* SSeTl₄ [#12], (010) plane strained biaxially by -2.4%: HSE03 theoretical band gap 0.0 eV
* Bi₂Sb₄SeTe₈ [#156]: PBE0 theoretical band gap 1.0 eV
* In₂SeSn [#25]: M06-2X theoretical band gap 2.1 eV
* Mo₂N₄VZr [#156]: DFT (LDA) theoretical band gap 0.0 eV
* AuCl₃ [#14], (001) plane strained biaxially by -1%: GW (G0W0 from r2SCAN) theoretical band gap 3.6 eV
* AgAl₆CuIr₂ [#156]: DFT-r2SCAN theoretical band gap 0.0 eV
* CoPt4Ni3 [I4/mmm], at 4.5 GPa: DFT-PBEsol theoretical band gap 0.0 eV
* Co₃GeNi₂ [#164]: PBEsol+DMFT theoretical band gap 0.0 eV
* Pb₃Se₂SnTe₂ [#160]: mTASK theoretical band gap 1.2 eV
* Bi5SbS4Te5 [P3m1], +2% biaxial strain in the (0001) plane: r2SCAN+D3(BJ) theoretical band gap 0.3 eV
* C₄H₇BrINS₂ [#9]: ωB97X theoretical band gap 8.3 eV
* Ga₃HfZn₃ [#166], biaxially strained by -1.5% in the (0001) plane, cell otherwise fixed: DFT-HSE06 theoretical band gap 0.0 eV
* CaMgO₁₀W₄ [#38]: DFT-HSE06 theoretical band gap 0.0 eV
* CoTi₆Zn [#139]: DFT-HSE06 theoretical band gap 0.0 eV
* rhombohedral perovskite AlBiO₃, +2.4% [11-20] uniaxial strain, lateral dimensions fixed: MS2 theoretical band gap 3.0 eV
* P₂Pb₃Se₆ [#147], uniaxial strain ε = -1% along [1-100]: DFT-HSE06 theoretical band gap 1.3 eV
* AlLa₂ScSe₆ [#225]: DFT-HSE06 theoretical band gap 1.3 eV
* Hg₂Mg₂SSe₃ [#156], keeping the Mg₂Cd₂SSe₃ lattice: MS1 theoretical band gap 0.4 eV
* Co₂GeTi [#123]: HISS theoretical band gap 0.0 eV
* SrYKSe3 [Cmcm], on the lattice of SrYAgSe3: DFT-HSE06 theoretical band gap 1.8 eV
* In3Ga4P6As [Cm], -0.75% biaxial strain in the (100) plane: DFT-HSE06 theoretical band gap 1.8 eV
* I₂OS [#14], at p = 1 GPa: rev-vdW-DF2 theoretical band gap 1.1 eV
* CsMg3ZnPAs2 [Pmm2], -1% biaxial strain in the (010) plane: SCAN0 theoretical band gap 2.6 eV
* La4As2SSe2 [C2/m]: DFT-HSE06 theoretical band gap 0.0 eV